Sn4Te5 (space group P-3m1), S substituting for Te (site 1 of 3), 5% S; HSEsol; D(E) averaged from about 0.4 eV below to about 0.4 eV above EF 0.388 states/eV per atom
Pt3Ag (space group P-6m2), Mg substituting for Ag, 1 in 9; HSE06; D(E) averaged from about 0.4 eV below to about 0.4 eV above EF 0.674 states/eV per atom
monoclinic HfNb3CN2 (space group C2), Sb replacing Nb (site 3 of 3), 1 in 15; PBEsol; D(E) averaged from about 0.4 eV below to about 0.4 eV above EF 0.401 states/eV per atom
tetragonal ZrPt6Ag intermetallic (space group P4/mmm); WC; D(E) averaged from about 0.4 eV below to about 0.4 eV above EF 0.788 states/eV per atom